Calculated properties

Q: What does r²SCAN+rVV10 give for Mg2ZnBeTe4 [I-4]?
A: The mh* along the heaviest direction is 0.73 m_e, the vertical energy spacing from the valence band edge to the next band below is 0.00 eV, the minimum energy spacing between the highest and second-highest valence bands near the band edge is 0.00 eV and the splitting between the spin-up and spin-down valence band maxima is 0.00 eV.

Task: estimate the r²SCAN+U+rVV10 result for Na3Ni2TaO6 [C2/m] (remark: or more).
Answer: mh* along the heaviest direction 50 m_e